Fe adatom on free-standing phosphorene; rev-vdW-DF2 (remark: the same atoms are lower as another defect; not checked against measurements); E_form (neutral, bcc Fe reference): 1.82 eV
substitutional F on the S site in freestanding 1T-SnS2 monolayer; rev-vdW-DF2 (remark: depends on the cell's size; a carrier spreads over the cell; a lower bound, as the guest's own compounds aren't counted; not checked against measurements); formation energy of the neutral defect under Sn-rich conditions, with μ_F referenced to F2 gas: -2.76 eV; formation energy of the neutral defect under S-rich conditions, with μ_F referenced to F2 gas: -2.20 eV
substitutional Fe on the Mo site in freestanding 2H-MoSe2 monolayer; rev-vdW-DF2 (remark: not checked against measurements); formation energy for q = 0, chemical potentials from bcc Fe and bcc Mo: 2.42 eV
interstitial Cu inside the layer in free-standing monolayer InSe; HSE (remark: depends on the cell's size; the same atoms are lower as another defect; not checked against measurements); uncharged-defect formation energy (μ_Cu from bulk fcc Cu): 1.69 eV
F on S's site in free-standing monolayer GaS; r2SCAN+rVV10 (remark: not checked against measurements); neutral-defect formation energy versus F2(g) and α-S: -0.67 eV
Zn_Sn in free-standing puckered monolayer SnS; rev-vdW-DF2 (remark: not checked against measurements); formation energy when neutral (from hcp Zn and α-Sn): 0.04 eV
Te on Se's site in free-standing monolayer 1T-ZrSe2; HSE (remark: a lower bound, as the guest's own compounds aren't counted; not checked against measurements); E^f[D^0] at the Zr-rich limit, with solid Te as the Te reservoir: -1.56 eV; E^f[D^0] at the Se-rich limit, with solid Te as the Te reservoir: 0.79 eV
N-on-S substitutional defect in unsupported monolayer 2H-MoS2 subjected to 2% equibiaxial compression; HSE (remark: a lower bound, as the guest's own compounds aren't counted; not checked against measurements); formation energy of the neutral defect under Mo-rich conditions, with μ_N referenced to N2 gas: 0.68 eV; formation energy of the neutral defect under S-rich conditions, with μ_N referenced to N2 gas: 2.12 eV
freestanding monolayer h-BN with Br substituted at the N site; r2SCAN+rVV10 (remark: a lower bound, as the guest's own compounds aren't counted; not checked against measurements); E^f[D^0] at the B-rich limit, with solid Br as the Br reservoir: 2.72 eV; E^f[D^0] at the N-rich limit, with solid Br as the Br reservoir: 5.41 eV
Cr_W + H adatom pair in a suspended 2H-WS2 monolayer; HSE (remark: a hybrid suits the metal reservoir poorly; a lower bound, as the guest's own compounds aren't counted; not checked against measurements); charge-neutral defect formation energy for tungsten-rich growth, with chromium from the body-centered cubic metal and hydrogen from H2 gas: 2.21 eV; charge-neutral defect formation energy for sulfur-rich growth, with chromium from the body-centered cubic metal and hydrogen from H2 gas: -0.53 eV
substitutional Cr on the Mo site in freestanding 2H-MoTe2 monolayer; rev-vdW-DF2 (remark: its spin or shape changed in this method; not checked against measurements); formation energy for q = 0, chemical potentials from bcc Cr and bcc Mo: 0.65 eV
Fe on Pt's site in free-standing monolayer 1T-PtSe2; rev-vdW-DF2 (remark: not checked against measurements); formation energy when neutral (from bcc Fe and fcc Pt): 0.82 eV